{"formula": "monoclinic HfO2", "case": "Sn(Hf)–Nb(Hf) center, charge -2, spin 1/2, about C1 symmetry, nucleus: Hf with 7 O at 2.04 to 2.25 Å, 3.54 Å from the atom with the most spin", "xc": "DD-PBE0 on HSE06 geometries", "remark": "hardly checked against measurements for such a metal; the isotropic part lacks core polarization", "¹⁷⁷Hf Fermi contact hyperfine interaction [MHz]": 6.32, "¹⁷⁷Hf anisotropic hyperfine parameter b (A∥ = a + 2b) [MHz]": 0.30}